Computed values

[phonons alone in r²SCAN, at 300 K] cubic Au2MgSc (Fm-3m, No. 225): mean free path of conduction electrons at room temperature with the r2SCAN meta-GGA = 7.6 nm